Ga3AlSb2As2 [Pm] was studied in DFT-PBEsol, where its GH equals 35.67 GPa, its polycrystalline Young's modulus (Hill) equals 89.43 GPa and its highest zone-center phonon frequency of the computed cell equals 347.1 cm^-1.
Within Stillinger-Weber (force field), ordered ZnS₀.₈Te₀.₂ [I4̄m2] (remark: without LO-TO splitting) is found to have an ω_max(Γ) of 457 cm^-1.